With r2SCAN+rVV10 with independent particles and HSE06's gap, we obtain for hexagonal Rb2Te2 (P-62m, hexagonal) a spread of the onset of absorption between polarisations of 0.50 eV, an electronic permittivity by independent particles of 4.31, a limiting solar efficiency of a film 500 nm thick of 4.4 % and an absorption coefficient at 589 nm of 0.29 per μm.
With r2SCAN with independent particles and HSE06's gap, we obtain for triclinic SiP4Se2 (P-1, triclinic) a spread of the onset of absorption between polarisations of 1.35 eV, an electronic permittivity by independent particles of 7.77, a limiting solar efficiency of a film 500 nm thick of 32.0 % and an absorption coefficient at 589 nm of 3.88 per μm.
With r2SCAN+U with independent particles and r2SCAN+U's gap, we obtain for rhombohedral SmCuO3 (R-3c, rhombohedral) a spread of the onset of absorption between polarisations of 0.13 eV, an electronic permittivity by independent particles of 12.17, an absorption coefficient at 589 nm of 53.99 per μm and a limiting solar efficiency of a film 30 nm thick of 18.3 %.
With r2SCAN with independent particles and HSE06's gap, we obtain for triclinic Sr2ZrTi(BO3)4 (P-1, triclinic) (gap: HSE06, wavelength: 589, thickness: 500) a spread of the onset of absorption between polarisations of 0.03 eV, an absorption coefficient at 589 nm of 0.00 per μm, a limiting solar efficiency of a film 500 nm thick of 0.0 %, an electronic permittivity by independent particles of 3.27 and a Abbe number of 36.9.
Calculations on hexagonal KNbO2 (P6_3/mmc, hexagonal) with r2SCAN with independent particles and HSE06's gap yield a spread of the onset of absorption between polarisations of 0.98 eV, an electronic permittivity by independent particles of 7.35, a limiting solar efficiency of a film 500 nm thick of 13.2 % and an absorption coefficient at 589 nm of 0.00 per μm.
Calculations on ZnGa4Se5 (P3m1) with r2SCAN with independent particles and HSE06's gap yield a spread of the onset of absorption between polarisations of 1.32 eV, an electronic permittivity by independent particles of 7.35, a limiting solar efficiency of a film 500 nm thick of 23.3 % and an absorption coefficient at 589 nm of 1.46 per μm.
Calculations on Ca2FeOsO6 (P21) (gap: own, wavelength: 589, thickness: 50) with r2SCAN+U with independent particles and r2SCAN+U's gap yield a spread of the onset of absorption between polarisations of 0.05 eV, an absorption coefficient at 589 nm of 25.95 per μm, a limiting solar efficiency of a film 50 nm thick of 19.3 % and an electronic permittivity by independent particles of 7.16.
With r2SCAN+U with independent particles and r2SCAN+U's gap, we obtain for tetragonal WMo2O6 (P4_2/mnm, tetragonal) a spread of the onset of absorption between polarisations of 0.00 eV, an electronic permittivity by independent particles of 6.88, an absorption coefficient at 589 nm of 9.06 per μm and a limiting solar efficiency of a film 30 nm thick of 10.7 %.